Calculated properties

Co substituting for Ru at the coincidence interface of RuAl(110) with O-terminated α-quartz SiO2(0001), substituting on the most compressed Ru site, one solute atom per 1.26 nm², matched at 10:6 surface cells, rotated by 0°, SiO2 strained by 1.1% and -1%
functional: r²SCAN
remark: not checked against measurements; an idealized interface, with no sites tried inside the SiO2; the partner has distorted; the host has moments that may be an artifact; the interface was relaxed in a higher electronic state
ΔE_seg from a substitutional site in bulk RuAl (negative = attractive): -0.27 eV

Ni replacing Ru at the coincidence heterointerface of RuAl(110) and the N-terminated (111) face of TiN, one solute atom per 1.64 nm², matched at 13:21 surface cells, rotated by 11.3°, TiN strained by 1.7% and -1.2%
functional: RPBE
remark: not checked against measurements; an idealized interface, with no sites tried inside the TiN
solute binding energy at the most stable site relative to a substitutional site in bulk RuAl, negative if bound: -0.39 eV

Ti substituting for Al at the coincidence interface of RuAl(110) with Ta-terminated WC-type TaN(0001), substituting on the most open Al site, one solute atom per 1.51 nm², matched at 6:10 surface cells, rotated by 24.7°, TaN strained by 1.6% and -0.5%
functional: r²SCAN
remark: not checked against measurements; an idealized interface, with no sites tried inside the TaN
ΔE_seg from a substitutional site in bulk RuAl (negative = attractive): 0.34 eV